DFT results

Compound, System, Theory, Remark, Result
a-InGaO (In:Ga = 1:1), "Ga atom (bonded to 5 O at 1.88 to 2.07 Å), quenched sample no. 1, free of defects", HSE06 on r²SCAN geometries, such values missed their lab check; a learned potential made the glass, ⁷¹Ga NMR quadrupolar coupling parameter C_Q 16.7 MHz
a-InGaZnO₄ at a low density of 4.75 g/cm³, "Ga atom (bonded to 4 O; 3.98 Å from the defect) at an O vacancy (charge +2; the missing O was bonded to 1 In, 1 Ga and 1 Zn; nearest metals In at 2.3 Å, Zn at 2.4 Å, Ga at 2.7 Å, Zn at 2.9 Å and Zn at 3.5 Å)", LAK on r²SCAN geometries, such values missed their lab check; a learned potential made the glass; includes a lasting rearrangement of the glass, ⁷¹Ga NMR quadrupolar coupling parameter C_Q -17.4 MHz
amorphous oxide with a metal composition of In:Ga:Zn = 1:1:2, "Ga atom (bonded to 6 O at 1.89 to 2.12 Å), quenched sample no. 6, free of defects", r²SCAN, such values missed their lab check; a learned potential made the glass, ⁷¹Ga NMR quadrupolar coupling parameter C_Q 11.5 MHz; electric-field-gradient (EFG) asymmetry η 0.56
a-GaZnO (Ga:Zn = 1:1), "Ga atom (with a share of the trapped electrons; neighbours O at 1.93, 1.94 and 1.95 Å; nearest metal Zn at 2.51 Å; 1.57 Å from the defect) at an O vacancy (charge 0; the missing O was bonded to 2 Ga and 1 Zn; nearest metals Zn at 1.6 Å, Ga at 1.6 Å, Ga at 2.7 Å, Zn at 3.7 Å and Ga at 3.7 Å)", LAK on r²SCAN geometries, such values missed their lab check; a learned potential made the glass, ⁷¹Ga NMR quadrupolar coupling parameter C_Q -24.5 MHz; electric-field-gradient (EFG) asymmetry η 0.26
amorphous oxide with a metal composition of In:Ga:Zn = 2:2:1, "Ga atom (bonded to 4 O at 1.82 to 1.88 Å), quenched sample no. 2, free of defects", HSE06 on r²SCAN geometries, such values missed their lab check; a learned potential made the glass, ⁷¹Ga NMR quadrupolar coupling parameter C_Q -14.3 MHz
Ga₂O₃ in the amorphous phase, "Ga atom (bonded to 4 O at 1.81 to 1.85 Å), quenched sample no. 2, free of defects", r²SCAN, such values missed their lab check; a learned potential made the glass, ⁷¹Ga NMR quadrupolar coupling parameter C_Q 17.9 MHz; electric-field-gradient (EFG) asymmetry η 0.58
amorphous In-Ga-Zn oxide (In:Ga:Zn = 2:1:1), "Ga atom (bonded to 4 O; 3.49 Å from the defect) at an O vacancy holding two H (charge +2; as one H on metal and a hydroxyl; the missing O was bonded to 2 Ga and 1 Zn; nearest metals Ga at 1.8 Å, Ga at 1.9 Å, Zn at 2.1 Å, Ga at 2.5 Å and Ga at 3.7 Å)", r²SCAN, such values missed their lab check; a learned potential made the glass, ⁷¹Ga NMR quadrupolar coupling parameter C_Q -15.3 MHz; electric-field-gradient (EFG) asymmetry η 0.76
a-GaZnO (Ga:Zn = 2:1), "Ga atom (bonded to 5 O; 3.58 Å from the defect) at interstitial H (charge -1; as H on metal; nearest metals Ga at 1.6 Å, Ga at 1.9 Å, Ga at 2.6 Å, Zn at 2.7 Å and Zn at 3.2 Å)", HSE06 on r²SCAN geometries, such values missed their lab check; a learned potential made the glass; usually not the lowest form at this charge, ⁷¹Ga NMR quadrupolar coupling parameter C_Q 16.2 MHz
amorphous oxide with a metal composition of In:Ga:Zn = 4:2:3, "Ga atom (bonded to 4 O; 3.95 Å from the defect) at an O vacancy (charge +2; the missing O was bonded to 2 In and 2 Zn; nearest metals Zn at 2.3 Å, In at 2.5 Å, Zn at 2.6 Å, In at 3.1 Å and In at 3.3 Å)", HSE06 on r²SCAN geometries, such values missed their lab check; a learned potential made the glass, ⁷¹Ga NMR quadrupolar coupling parameter C_Q 19.2 MHz
amorphous In-Ga-Zn oxide (In:Ga:Zn = 1:2:1), "Ga atom (bonded to 4 O at 1.79 to 1.91 Å) (the higher in coupling of 2 such), defect-free, quenched sample 4", HSE06 on r²SCAN geometries, "such values missed their lab check; a learned potential made the glass; the sign means little, as η is near 1", ⁷¹Ga NMR quadrupolar coupling parameter C_Q 16.0 MHz
amorphous oxide with a metal composition of In:Ga:Zn = 1:1:4, "Ga atom (with a share of the trapped electrons; neighbours O at 1.84, 1.96 and 2.08 Å; nearest metal Zn at 2.41 Å; 2.56 Å from the defect) at interstitial H (charge -1; as a hydroxyl; nearest metals Zn at 2.2 Å, Zn at 2.4 Å, Zn at 2.4 Å, Ga at 2.6 Å and In at 2.9 Å)", r²SCAN, "such values missed their lab check; a learned potential made the glass; it may ionize in a larger cell; metals trap two of the electrons, and in HSE06 such forms are almost never as stable as charge +1", ⁷¹Ga NMR quadrupolar coupling parameter C_Q -35.9 MHz; electric-field-gradient (EFG) asymmetry η 0.56
amorphous oxide with a metal composition of In:Ga:Zn = 1:3:6, "Ga atom (bonded to 4 O; 3.18 Å from the defect) at interstitial H (charge -1; as a hydroxyl; nearest metals Zn at 2.5 Å, Zn at 2.5 Å, Zn at 2.6 Å, Zn at 2.8 Å and Zn at 3.0 Å)", r²SCAN, "such values missed their lab check; a learned potential made the glass; it may ionize in a larger cell; metals trap two of the electrons, and in HSE06 such forms are almost never as stable as charge +1", ⁷¹Ga NMR quadrupolar coupling parameter C_Q 12.5 MHz; electric-field-gradient (EFG) asymmetry η 0.19